EtOH adsorbed on Co(0001), with a full layer of H in fcc hollows (undissociated, 1.19 molecules/nm²) was studied in r²SCAN+rVV10, where its shortest nonbonded distance from adsorbate O to surface Co equals 3.23 Å.